Computed values

The (100) facet of GaAl$_{4}$P$_{4}$As (No. 44) (7.8 Å film) was studied in LDA (remark: doubtful: it includes the strain energy of another functional's geometry), where its surface energy per unit area equals 1.0 J/m^2. The (001) surface of Na3Ca2TaO6 (Fddd) (4.9 Å film) was studied in optB88-vdW (remark: doubtful: it includes the strain energy of another functional's geometry), where its surface energy per unit area equals 1.3 J/m^2. The (110) surface of Sc2IrPt (P4/mmm) (4.5 Å film) was studied in PBEsol, where its surface energy per unit area equals 1.6 J/m^2. Within HSE06, the (11-20) facet of Ba$_{2}$Pd$_{6}$AlSb (No. 166) (13.7 Å film) (remark: doubtful: it includes the strain energy of another functional's geometry) is found to have a surface energy per unit area of 0.8 J/m^2. Within r2SCAN+SOC, the (110) facet of L21 YPd$_{2}$Sn (4.7 Å film) is found to have a surface energy per unit area of 1.0 J/m^2. Within PET-MAD-S 1.6 (machine-learned potential), the (100) facet of Y$_{3}$CTe (No. 63) (7.6 Å film) is found to have a surface energy per unit area of 1.2 J/m^2. The (110) facet of LiScPdSn (No. 216) (4.6 Å film) was studied in r2SCAN, where its surface energy per unit area equals 1.1 J/m^2. Within HSE06, the (110) facet of Zr$_{2}$MnRh (No. 123) (11.3 Å film) (remark: doubtful: it includes the strain energy of another functional's geometry) is found to have a surface energy per unit area of 1.5 J/m^2. Within PET-OMAD-S (machine-learned potential), the (110) facet of Nb$_{2}$Rh$_{2}$InSb (No. 122) (8.7 Å film) is found to have a surface energy per unit area of 1.8 J/m^2. Within MACE-MPA-0 (machine-learned potential), the (010) facet of W$_{7}$Ag (No. 65) (6.6 Å film) is found to have a surface energy per unit area of 2.7 J/m^2. Within HISS, the (010) facet of Sr$_{4}$SbBr$_{5}$ (No. 12) (9.2 Å film) (remark: doubtful: it includes the strain energy of another functional's geometry) is found to have a surface energy per unit area of 0.4 J/m^2. The (11-20) facet of BaSrF$_{2}$ (No. 166) (4.4 Å film) was studied in HSE06 (remark: doubtful: it includes the strain energy of another functional's geometry), where its surface energy per unit area equals 0.3 J/m^2. The (001) facet of Pt$_{5}$PdCu$_{6}$ (No. 10) (19.5 Å film) was studied in r2SCAN, where its surface energy per unit area equals 1.6 J/m^2. The (001) surface of Zr2Pd2Au (Cmcm) (9.7 Å film) was studied in BEEF-vdW (remark: doubtful: it includes the strain energy of another functional's geometry), where its surface energy per unit area equals 1.5 J/m^2. Within PBEsol, the (0001) facet of Sm$_{2}$O$_{3}$ (samarium oxide) (No. 164) (11.5 Å film) is found to have a surface energy per unit area of 0.8 J/m^2. Within LDA, the (11-20) facet of K$_{2}$Pb$_{2}$AsSb (No. 156) (6.6 Å film) (remark: doubtful: it includes the strain energy of another functional's geometry) is found to have a surface energy per unit area of 0.4 J/m^2. Within r2SCAN, the (010) facet of SrSiO$_{3}$ (strontium metasilicate) (No. 33) (11.3 Å film) is found to have a surface energy per unit area of 0.6 J/m^2. Within PET-OMAD-S+D3(BJ) (machine-learned potential), the (010) facet of CsLiPbSe$_{2}$ (No. 12) (9.0 Å film) is found to have a surface energy per unit area of 0.4 J/m^2. Within HSE06, the (11-20) facet of KHBr$_{2}$ (No. 194) (7.7 Å film) is found to have a surface energy per unit area of 0.1 J/m^2. The (100) facet of Ca$_{2}$SnS$_{4}$ (No. 55) (14.1 Å film) was studied in r2SCAN, where its surface energy per unit area equals 0.9 J/m^2. The (11-20) facet of FeCo$_{3}$Ni$_{4}$ (No. 160) (6.1 Å film) was studied in MEAM (force field), where its surface energy per unit area equals 2.1 J/m^2. Within PBEsol, the (100) surface of Ni2ZrGe2 (I4/mmm) (7.6 Å film) is found to have a surface energy per unit area of 2.1 J/m^2. Within r2SCAN, the (11-20) facet of PbSnSe$_{2}$ (No. 166) (8.5 Å film) is found to have a surface energy per unit area of 0.2 J/m^2. Within r2SCAN, the (10-10) facet of CaZnO$_{2}$ (No. 152) (15.7 Å film) is found to have a surface energy per unit area of 1.1 J/m^2. The (010) facet of Y$_{6}$PSe$_{3}$S$_{2}$ (No. 12) (17.7 Å film) was studied in HISS (remark: doubtful: it includes the strain energy of another functional's geometry), where its surface energy per unit area equals 1.0 J/m^2. The (100) facet of Ir$_{3}$Zn$_{7}$ (No. 12) (13.3 Å film) was studied in r2SCAN, where its surface energy per unit area equals 1.8 J/m^2. Within r2SCAN, the (100) surface of LaZn3Al (I4mm) (4.3 Å film) is found to have a surface energy per unit area of 1.2 J/m^2. The (110) surface of RhZnSb (F-43m) (17.1 Å film) was studied in r2SCAN, where its surface energy per unit area equals 1.0 J/m^2. Within r2SCAN+SOC, the (100) facet of BaAgSb (No. 109) (7.1 Å film) (remark: doubtful: it includes the strain energy of another functional's geometry) is found to have a surface energy per unit area of 0.8 J/m^2. Within PBEsol, the (10-11) surface of Sc2Hf3N4 (P-3m1) (10.8 Å film) is found to have a surface energy per unit area of 2.4 J/m^2. Within HSE12, the (11-20) facet of CsLiTlBi (No. 160) (9.8 Å film) (remark: doubtful: it includes the strain energy of another functional's geometry) is found to have a surface energy per unit area of 0.3 J/m^2. The (010) surface of Ba4PI5 (C2/m) (9.7 Å film) was studied in optB88-vdW (remark: doubtful: it includes the strain energy of another functional's geometry), where its surface energy per unit area equals 0.4 J/m^2.